compound & case & theory & remark & result \\
\hline
N vacancy near the interface of SiO2 on Si3N4 & site in the amorphous Si3N4 film, 6.2 Å off interface 2, CN = 3 (Si) & TASK & one site in one model; a nearby site is lower; a lower state of another sort isn't counted; the same calculation in HSE06 missed its lab check & transition level above valence band of amorphous Si3N4 (+1/0) 1.13 eV \\
dangling bond of N3≡Ga• type near the Si3N4 interface with both polar faces of GaN & interface 1 (Si3N4 on Ga-polar GaN(0001)), 0.6 Å into the GaN & HSE06 hybrid DFT & one site in one model; this method failed its lab check on Si and SiC & transition level above valence band of amorphous Si3N4 (0/-1) 2.58 eV; transition level below conduction band of amorphous Si3N4 (0/-1) 1.87 eV \\